Calculated properties

When the etch step (*O)3SiF + HF(g) → (*O)2SiF2 + *OH (HF breaking the Si-O back bond; biaxially strained by +4%) on α-cristobalite SiO2(101) at a single-silanol coverage of 4.9 groups/nm² (supercell cross-section 1.76 nm²) is calculated with r2SCAN+rVV10, the zero-point vibrational energy (ZPVE) correction to the barrier height from the adsorbed state is -0.08 eV, the ΔE_ZPE of the transition state vs. separated reactants is 0.01 eV, the zero-point vibrational energy (ZPVE) correction to the pre-reaction adsorption energy is 0.08 eV and the ZPE correction to the reaction energy (separated reactants → product) is 0.10 eV.